Relaxed structures from a DFT study of interstitial Be at the threading screw (c-type) dislocation in AlN (P63mc)

They can include metastable forms and reference structures, such as a clean host or a free molecule. Learned potentials proposed many of the starting structures, and made any amorphous part.

The defect in the dipole's cell (Al336BeN336, charge +1, net moment 1 μB), relaxed in r2SCAN:
673
Lattice="17.0646 -18.8737 2.4891 20.2065 18.8737 -2.4891 0 0 9.9566" pbc="T T T"
N 26.653 11.677 -1.414
N 17.383 11.683 -1.317
N 15.844 14.358 -1.282
N 20.472 11.691 -1.195
N 23.565 11.691 -1.229
N 18.929 14.402 -1.076
Al 14.232 9.898 -1.019
N 22.027 14.399 -1.037
Al 26.677 9.877 -0.87
Al 15.798 7.23 -0.824
Al 17.356 9.886 -0.76
Al 15.804 12.55 -0.811
N 20.476 17.103 -0.778
Al 25.112 7.192 -0.743
Al 23.567 9.886 -0.686
Al 25.133 12.576 -0.67
Al 17.336 4.51 -0.56
Al 18.897 7.193 -0.647
Al 22.005 7.19 -0.62
Al 20.46 9.885 -0.648
Al 18.917 12.578 -0.608
Al 22.025 12.58 -0.564
Al 20.44 4.5 -0.47
Al 23.555 4.497 -0.522
Al 17.367 15.265 -0.477
Al 20.481 15.272 -0.371
Al 18.882 1.814 -0.24
Al 21.987 1.811 -0.233
N 34.389 1.799 -0.233
N 4.921 4.514 -0.111
N 31.246 1.864 -0.003
Al 1.821 0.887 0.099
Al 4.914 0.888 0.092
N 7.985 4.63 0.091
Al 14.098 -0.919 0.19
Al 26.479 -0.914 0.224
Al 7.952 0.933 0.248
Al 35.98 0.881 0.157
N 9.338 2.091 0.174
N 32.836 4.511 0.219
Al 32.785 0.918 0.294
N 9.6 7.227 0.396
Al 15.755 -3.58 0.485
Al 25.054 -3.596 0.493
Al 6.463 3.604 0.477
N 11.159 9.918 0.539
N 11.067 -4.508 0.598
N 11.159 4.524 0.582
N 29.79 -4.499 0.687
Al 29.612 -1.325 0.713
Al 11.064 1.509 0.671
N 29.709 4.495 0.687
Al 12.66 -3.529 0.82
Al 7.982 6.363 0.801
N 12.709 7.225 0.756
Al 26.593 -6.338 0.876
Al 28.078 -3.784 0.89
Al 31.312 3.521 0.899
Al 9.452 3.787 0.878
N 28.19 7.186 0.885
N 14.259 9.919 0.883
N 12.869 1.976 1.03
N 26.639 9.873 1.029
N 7.989 -4.488 1.057
N 26.609 4.496 1.138
N 14.275 4.567 1.092
N 15.813 7.223 1.076
N 17.369 9.898 1.139
N 15.83 12.588 1.084
Al 11.133 -6.29 1.177
N 31.374 -1.869 1.222
N 9.574 -1.732 1.226
Al 11.118 6.321 1.162
N 25.079 7.189 1.153
N 23.547 9.894 1.214
N 25.104 12.593 1.232
Al 9.577 -8.996 1.32
Al 29.743 -6.288 1.282
N 28.156 1.779 1.339
N 17.335 4.482 1.339
Al 29.783 6.278 1.282
N 18.898 7.185 1.253
N 21.991 7.185 1.281
Al 12.672 9.014 1.316
N 20.457 9.892 1.252
N 18.925 12.598 1.291
N 22.014 12.598 1.335
N 4.918 -4.478 1.353
N 20.43 4.478 1.43
N 23.527 4.482 1.38
N 17.397 15.299 1.42
Al 9.573 -3.615 1.51
N 6.446 -1.774 1.531
Al 28.227 8.978 1.469
Al 14.228 11.701 1.482
N 20.483 15.299 1.528
Al 8.026 -6.302 1.553
N 15.754 1.756 1.572
N 25.028 1.792 1.558
Al 28.198 3.639 1.606
Al 12.698 3.694 1.553
Al 26.657 6.307 1.643
Al 14.232 6.355 1.572
Al 15.787 9.014 1.624
Al 31.328 -3.635 1.665
N 3.372 -1.771 1.677
N 34.416 -1.757 1.671
N 18.857 1.775 1.66
N 21.954 1.778 1.667
Al 25.11 8.984 1.722
Al 26.664 11.648 1.669
Al 17.328 6.302 1.811
Al 18.9 8.986 1.804
Al 22.007 8.987 1.838
Al 17.363 11.675 1.761
Al 23.57 11.68 1.849
Al 15.831 14.339 1.773
Al 6.485 -3.608 1.92
Al 15.761 3.613 1.909
Al 20.439 6.294 1.911
Al 23.548 6.298 1.862
Al 20.467 11.678 1.882
N 17.274 -0.926 1.979
N 20.375 -0.919 1.964
N 23.429 -0.923 1.982
N 1.811 0.925 1.999
N 4.914 0.934 1.998
Al 25.088 3.619 1.961
Al 18.933 14.364 2.002
Al 22.033 14.371 2.041
Al 3.381 -3.602 2.085
N 14.075 -0.974 2.11
N 26.342 -0.909 2.064
N 7.957 0.947 2.113
N 35.957 0.927 2.052
Al 18.868 3.606 2.069
Al 21.977 3.606 2.083
N 18.852 -3.611 2.246
Al 7.897 -0.881 2.223
Al 10.676 -0.704 2.205
Al 26.506 0.909 2.221
Al 14.121 0.952 2.181
N 32.746 0.953 2.222
N 18.874 -14.376 2.333
N 21.961 -3.614 2.26
Al 4.915 -0.907 2.341
Al 32.804 -0.941 2.302
N 29.148 -0.713 2.312
Al 17.294 0.914 2.327
Al 23.488 0.915 2.337
Be 29.078 0.871 2.271
Al 20.509 17.064 2.297
N 15.749 -14.38 2.429
N 20.419 -6.297 2.426
N 15.739 -3.618 2.38
N 25.07 -3.618 2.403
Al 1.829 -0.908 2.387
Al 35.991 -0.909 2.395
Al 20.399 0.914 2.356
N 10.982 1.013 2.438
N 6.48 3.63 2.383
N 17.316 -11.691 2.512
N 20.427 -11.677 2.479
N 18.87 -8.992 2.512
N 21.977 -8.976 2.543
N 17.31 -6.302 2.482
N 23.534 -6.303 2.519
N 23.525 -11.636 2.598
N 15.764 -9.006 2.627
N 14.202 -11.681 2.693
N 25.098 -8.983 2.726
N 14.203 -6.343 2.684
N 12.632 -3.682 2.725
Al 15.719 -1.767 2.718
Al 18.831 -1.782 2.652
Al 21.905 -1.784 2.663
Al 3.368 1.786 2.679
N 9.556 3.712 2.737
N 8.029 6.342 2.701
N 26.64 -6.313 2.778
N 28.155 -3.68 2.754
Al 27.792 -1.869 2.761
Al 24.908 -1.787 2.772
Al 6.447 1.793 2.773
Al 34.404 1.764 2.809
N 31.262 3.635 2.81
Al 17.327 -15.294 2.881
Al 20.431 -15.291 2.856
N 12.642 -8.999 2.883
Al 20.403 -4.483 2.899
Al 14.216 -15.299 3.049
Al 18.879 -12.596 3.031
N 11.077 -11.685 2.996
Al 17.311 -4.482 2.957
Al 23.499 -4.49 2.978
Al 9.495 1.865 3.04
Al 4.915 4.492 2.965
Al 15.777 -12.599 3.135
Al 21.974 -12.581 3.075
Al 17.331 -9.902 3.139
Al 20.424 -9.886 3.1
Al 18.871 -7.187 3.061
Al 21.963 -7.178 3.086
N 11.085 -6.308 3.077
N 11.159 6.298 3.062
Al 23.512 -9.862 3.215
N 9.537 -8.996 3.218
Al 15.784 -7.209 3.187
N 29.787 -6.235 3.185
Al 14.234 -4.542 3.169
Al 7.981 4.537 3.223
Al 32.883 4.507 3.249
N 29.737 6.29 3.187
N 12.709 8.998 3.216
Al 14.23 -9.895 3.323
Al 25.06 -7.19 3.267
Al 26.58 -4.517 3.259
Al 12.719 -1.961 3.314
Al 31.344 1.885 3.324
Al 12.674 -12.588 3.381
N 9.431 -3.723 3.379
N 28.195 8.982 3.37
N 14.264 11.707 3.38
Al 26.634 -9.859 3.467
Al 12.679 -7.208 3.474
N 7.964 -6.332 3.454
N 12.665 3.536 3.45
N 28.083 3.714 3.48
N 14.246 6.288 3.467
N 26.609 6.328 3.544
Al 9.567 7.212 3.466
N 15.807 8.994 3.523
Al 11.125 -9.901 3.623
Al 28.187 -7.164 3.579
N 31.389 -3.535 3.58
N 25.086 8.992 3.622
Al 11.123 9.913 3.618
N 26.645 11.665 3.57
Al 11.102 -4.52 3.664
Al 11.074 4.514 3.68
N 17.343 6.278 3.71
N 18.911 8.978 3.703
N 22.004 8.982 3.739
N 17.381 11.682 3.657
N 23.562 11.695 3.749
N 15.857 14.382 3.662
Al 9.572 -7.214 3.838
Al 29.724 -4.447 3.772
N 6.444 -3.574 3.83
N 10.967 -1.36 3.8
N 15.777 3.571 3.8
Al 29.754 4.51 3.756
N 20.442 6.276 3.811
N 23.535 6.278 3.764
Al 12.661 7.209 3.846
N 20.473 11.687 3.782
N 29.538 1.24 3.852
N 25.069 3.578 3.873
N 18.944 14.387 3.902
N 22.036 14.398 3.942
N 3.362 -3.573 3.984
N 18.875 3.579 3.967
N 21.973 3.576 3.983
Al 28.219 7.199 3.955
Al 14.224 9.903 3.96
N 7.918 -0.86 4.07
Al 29.47 -0.621 4.071
N 14.11 0.87 4.095
N 26.514 0.863 4.09
Al 14.19 4.498 4.145
Al 26.668 9.873 4.112
Al 7.98 -4.596 4.174
Al 9.296 -2.055 4.201
N 4.905 -0.872 4.239
N 32.979 -0.85 4.231
N 17.292 0.88 4.22
N 23.491 0.878 4.24
Al 12.435 1.769 4.247
Al 26.605 4.596 4.245
Al 15.772 7.201 4.153
Al 25.09 7.218 4.237
Al 17.347 9.88 4.216
Al 15.809 12.56 4.156
N 20.519 17.098 4.197
N 1.835 -0.875 4.284
N 36.038 -0.868 4.288
N 20.404 0.883 4.255
Al 27.881 2.053 4.27
Al 18.884 7.189 4.33
Al 20.455 9.882 4.331
Al 23.559 9.894 4.294
Al 25.132 12.58 4.309
Al 4.922 -4.505 4.431
Al 17.304 4.5 4.415
Al 21.993 7.193 4.36
Al 18.92 12.569 4.373
Al 22.025 12.581 4.415
Al 20.422 4.5 4.508
Al 23.529 4.505 4.459
Al 17.394 15.249 4.503
Al 31.588 -1.934 4.607
N 15.789 -1.824 4.613
N 18.868 -1.812 4.55
N 21.966 -1.812 4.564
N 3.399 1.815 4.579
Al 15.69 1.809 4.592
Al 20.493 15.268 4.606
Al 6.453 -1.805 4.669
N 25.071 -1.808 4.673
N 28.185 -1.76 4.741
Al 34.512 -1.817 4.712
N 6.533 1.818 4.675
Al 18.842 1.812 4.731
Al 21.951 1.813 4.749
Al 25.032 1.813 4.685
N 34.477 1.829 4.704
N 17.318 -15.263 4.78
N 20.434 -15.259 4.756
N 20.425 -4.5 4.799
Al 3.381 -1.808 4.762
N 14.193 -15.269 4.945
N 18.88 -12.578 4.93
N 17.319 -4.51 4.855
N 23.547 -4.5 4.88
N 9.713 1.869 4.897
N 4.948 4.506 4.867
N 15.761 -12.582 5.034
N 21.991 -12.563 4.976
N 17.327 -9.901 5.039
N 20.435 -9.881 5.001
N 18.877 -7.197 4.961
N 21.989 -7.183 4.987
Al 20.409 -0.88 5.047
N 23.546 -9.861 5.114
N 15.783 -7.235 5.085
N 14.26 -4.622 5.064
N 12.909 -2.081 5.148
Al 17.326 -0.879 5.053
Al 23.496 -0.872 5.087
Al 1.848 0.888 5.076
Al 4.955 0.886 5.081
Al 36.032 0.889 5.125
N 8.064 4.528 5.113
N 32.921 4.599 5.145
Al 17.327 -17.091 5.191
N 14.208 -9.89 5.222
N 25.112 -7.179 5.164
N 26.689 -4.472 5.153
Al 14.294 -0.923 5.218
Al 26.616 -0.864 5.157
Al 8.144 0.928 5.177
N 31.542 2.038 5.171
N 12.647 -12.561 5.273
Al 18.872 -3.579 5.326
Al 21.969 -3.581 5.337
Al 32.987 0.934 5.311
Al 18.882 -14.393 5.41
N 26.672 -9.865 5.366
N 12.648 -7.216 5.376
Al 15.78 -3.596 5.446
N 9.613 7.213 5.364
Al 15.776 -14.399 5.505
N 11.092 -9.9 5.524
N 28.239 -7.167 5.476
Al 20.424 -6.278 5.506
Al 25.069 -3.577 5.489
Al 6.488 3.588 5.472
N 11.158 9.905 5.517
Al 17.334 -11.7 5.589
Al 20.428 -11.685 5.558
Al 18.88 -8.988 5.589
Al 21.973 -8.972 5.625
Al 17.332 -6.289 5.557
Al 23.525 -6.276 5.604
N 11.089 -4.513 5.562
Al 11.185 -1.495 5.65
N 11.18 4.518 5.574
Al 23.516 -11.659 5.686
Al 15.793 -9.009 5.707
N 9.541 -7.21 5.738
N 29.81 -4.429 5.669
N 29.738 4.466 5.659
N 12.705 7.209 5.742
Al 14.234 -11.687 5.764
Al 25.081 -8.971 5.804
Al 14.264 -6.354 5.778
Al 26.637 -6.269 5.848
Al 28.182 -3.479 5.843
Al 29.824 1.602 5.763
Al 9.585 3.54 5.8
Al 8.022 6.306 5.772
Al 12.795 -3.777 5.854
Al 31.47 3.754 5.924
N 28.192 7.192 5.856
N 14.261 9.901 5.858
Al 12.68 -9.003 5.962
N 9.382 -1.965 6.013
N 14.263 4.497 6.028
N 15.807 7.2 6.048
N 26.651 9.893 6.012
Al 11.128 -11.689 6.082
Al 11.132 -6.309 6.143
N 7.976 -4.556 6.078
N 27.998 1.96 6.08
N 26.599 4.552 6.149
N 25.078 7.208 6.138
N 17.373 9.878 6.114
N 15.855 12.546 6.053
N 12.676 1.745 6.193
Al 11.115 6.299 6.152
N 18.902 7.18 6.23
N 20.461 9.89 6.231
N 23.55 9.902 6.194
N 25.115 12.605 6.209
Al 9.578 -8.999 6.296
Al 29.733 -6.249 6.253
N 4.92 -4.473 6.331
N 17.337 4.483 6.317
Al 29.783 6.285 6.254
N 21.995 7.183 6.26
Al 12.674 9.001 6.294
N 18.93 12.591 6.273
N 22.019 12.601 6.315
N 20.438 4.474 6.409
N 23.535 4.471 6.359
Al 28.234 8.988 6.448
N 17.401 15.286 6.405
Al 9.553 -3.682 6.537
N 31.507 -1.787 6.46
N 15.804 1.783 6.496
Al 12.677 3.626 6.481
Al 14.226 6.309 6.526
Al 14.239 11.681 6.451
N 20.49 15.299 6.505
Al 8.02 -6.344 6.556
N 34.544 -1.792 6.61
N 6.499 -1.745 6.565
N 25.103 1.742 6.587
N 18.88 1.776 6.632
Al 28.164 3.682 6.624
Al 26.655 6.343 6.645
Al 15.787 8.995 6.597
Al 26.688 11.682 6.647
Al 31.345 -3.669 6.682
N 3.398 -1.768 6.663
N 21.985 1.769 6.651
Al 25.114 9.002 6.704
Al 17.374 11.651 6.739
Al 17.331 6.3 6.789
Al 23.554 6.295 6.84
Al 18.905 8.979 6.782
Al 22.012 8.987 6.817
Al 23.58 11.688 6.828
Al 15.867 14.276 6.776
Al 6.493 -3.603 6.899
N 20.427 -0.921 6.945
Al 15.768 3.616 6.886
Al 25.101 3.604 6.941
Al 20.444 6.291 6.89
Al 20.474 11.677 6.861
N 17.329 -0.925 6.958
N 23.543 -0.928 6.975
N 1.843 0.925 6.978
N 4.962 0.935 6.976
N 36.014 0.925 7.03
Al 18.877 3.606 7.044
Al 18.94 14.363 6.98
Al 22.043 14.375 7.019
N 17.355 -17.057 7.09
Al 3.389 -3.599 7.068
N 26.766 -0.98 7.087
N 14.291 -0.935 7.082
N 8.167 0.984 7.098
Al 21.988 3.601 7.065
N 18.873 -3.611 7.225
N 21.985 -3.614 7.235
Al 8.132 -0.942 7.171
Al 11.567 0.725 7.175
Al 14.35 0.893 7.191
Al 26.734 0.943 7.211
N 32.96 0.917 7.178
N 18.893 -14.372 7.311
Al 4.958 -0.905 7.324
Al 33.112 -0.906 7.345
Al 30.404 -0.644 7.333
Al 17.336 0.915 7.301
Al 20.426 0.912 7.335
Al 23.539 0.91 7.328
Al 20.509 17.062 7.281
N 15.783 -14.365 7.405
N 20.429 -6.298 7.405
N 15.765 -3.62 7.351
N 25.104 -3.622 7.379
N 11.27 -0.992 7.41
Al 1.859 -0.907 7.369
Al 36.063 -0.912 7.383
N 6.503 3.626 7.368
N 17.329 -11.685 7.489
N 20.441 -11.68 7.459
N 18.878 -8.991 7.49
N 21.988 -8.983 7.523
N 17.321 -6.303 7.458
N 23.545 -6.297 7.502
N 29.947 1.032 7.475
N 23.55 -11.666 7.582
N 15.774 -8.996 7.606
Al 18.872 -1.782 7.633
Al 21.969 -1.785 7.638
N 14.226 -11.652 7.663
N 25.105 -8.987 7.7
N 14.22 -6.329 7.679
N 26.661 -6.316 7.736
N 12.691 -3.697 7.712
Al 15.797 -1.784 7.739
Al 25.098 -1.775 7.705
Al 3.398 1.787 7.654
Al 6.521 1.776 7.708
N 9.614 3.693 7.705
N 8.041 6.35 7.664
Al 20.45 -15.29 7.833
N 28.231 -3.638 7.755
Al 34.482 1.785 7.822
N 31.352 3.701 7.782
Al 17.35 -15.289 7.859
N 12.646 -8.991 7.862
Al 17.328 -4.486 7.931
Al 20.422 -4.481 7.877
Al 4.927 4.485 7.947
Al 14.258 -15.275 8.011
Al 18.89 -12.594 8.009
N 11.09 -11.681 7.985
Al 18.879 -7.187 8.039
N 11.09 -6.283 8.044
Al 23.523 -4.478 7.962
Al 12.75 -1.851 8.011
Al 15.792 -12.586 8.11
Al 21.987 -12.589 8.056
Al 17.338 -9.896 8.119
Al 20.431 -9.888 8.079
Al 21.973 -7.18 8.064
Al 31.428 1.878 8.124
N 11.164 6.317 8.053
Al 23.526 -9.879 8.19
N 9.542 -8.979 8.197
Al 15.796 -7.203 8.174
Al 25.074 -7.19 8.234
N 29.784 -6.277 8.155
Al 14.265 -4.526 8.196
Al 26.617 -4.515 8.194
Al 8.009 4.549 8.152
N 29.739 6.266 8.152
N 12.714 9.003 8.194
Al 14.242 -9.877 8.303
Al 28.159 -1.917 8.341
Al 9.524 1.971 8.296
Al 32.928 4.523 8.285
N 28.199 8.97 8.347
Al 12.716 -12.536 8.365
Al 26.635 -9.874 8.443
Al 12.682 -7.197 8.448
N 9.585 -3.52 8.434
N 12.819 3.735 8.351
N 14.287 6.342 8.427
Al 9.568 7.212 8.45
N 14.271 11.691 8.354
N 8.005 -6.274 8.451
N 31.451 -3.732 8.53
N 28.202 3.52 8.52
N 26.645 6.275 8.539
N 15.821 9.007 8.498
Al 11.127 -9.89 8.604
Al 28.185 -7.18 8.559
Al 11.146 4.527 8.639
N 25.1 8.98 8.601
Al 11.122 9.9 8.596
Al 11.175 -4.501 8.661
N 17.358 6.286 8.692
N 23.547 6.271 8.739
N 18.917 8.981 8.683
N 22.009 8.981 8.717
Al 9.589 -7.195 8.829
Al 29.77 -4.51 8.755
N 6.474 -3.559 8.79
N 11.28 1.378 8.775
N 15.81 3.584 8.796
N 25.093 3.564 8.833
Al 29.816 4.487 8.751
N 20.453 6.276 8.789
Al 12.679 7.22 8.812
N 29.912 -1.349 8.851
N 18.897 3.578 8.943
Al 28.234 7.184 8.944
N 3.378 -3.571 8.966
N 14.331 0.872 9.039
N 21.993 3.575 8.962
Al 8.062 -4.486 9.132
N 8.141 -0.858 9.085
N 26.719 0.851 9.13
Al 14.274 4.604 9.145
Al 9.816 -1.758 9.239
N 4.958 -0.871 9.217
N 32.984 -0.896 9.188
N 17.35 0.881 9.2
N 20.434 0.882 9.233
N 23.544 0.876 9.22
Al 12.953 2.065 9.174
Al 26.672 4.497 9.21
Al 31.574 -2.05 9.346
N 1.844 -0.878 9.267
N 36.025 -0.882 9.28
Al 4.951 -4.493 9.407
Al 28.323 1.806 9.394
N 18.838 -1.81 9.532
N 21.938 -1.817 9.532
Al 6.561 -1.799 9.584
N 15.708 -1.809 9.64
N 25.01 -1.837 9.587
N 3.366 1.815 9.552
N 6.452 1.833 9.604
Al 15.801 1.814 9.633
Al 25.124 1.811 9.618
N 20.449 -15.258 9.733
Al 3.41 -1.806 9.733
Al 34.489 -1.824 9.735
N 17.335 -15.261 9.76
N 17.293 -4.501 9.833
N 20.41 -4.5 9.777
N 14.222 -15.259 9.917
N 18.883 -12.575 9.909
N 18.865 -7.192 9.94
N 23.523 -4.508 9.862
N 12.527 -1.857 9.869
N 15.769 -12.573 10.011
N 21.994 -12.57 9.956
N 17.32 -9.889 10.019
N 20.43 -9.882 9.979
N 21.977 -7.188 9.963
Al 17.287 -0.877 10.041
Al 20.39 -0.882 10.021
Al 23.47 -0.887 10.037
N 23.537 -9.873 10.088
N 15.758 -7.202 10.07
N 25.083 -7.219 10.134
N 26.597 -4.607 10.088
N 14.179 -4.519 10.087
Al 17.36 -17.087 10.173
N 14.208 -9.879 10.202
N 27.913 -2.053 10.183
N 12.67 -12.553 10.264
N 26.668 -9.871 10.345
N 12.634 -7.205 10.345
Al 18.855 -3.578 10.303
Al 21.954 -3.581 10.315
Al 18.893 -14.391 10.389
Al 15.793 -14.389 10.483
Al 20.431 -11.686 10.536
N 11.091 -9.898 10.501
N 28.226 -7.186 10.465
Al 17.32 -6.28 10.539
Al 20.415 -6.278 10.483
Al 17.336 -11.692 10.568
Al 18.876 -8.984 10.568
Al 21.969 -8.976 10.6
Al 23.514 -6.286 10.575
Al 23.52 -11.666 10.655
Al 15.785 -8.989 10.687
N 9.544 -7.202 10.725
Al 14.223 -6.298 10.75
Al 14.246 -11.674 10.752
Al 25.067 -8.992 10.781
Al 12.677 -8.992 10.94
Al 11.129 -11.691 11.055
N 17.318 -17.065 12.073
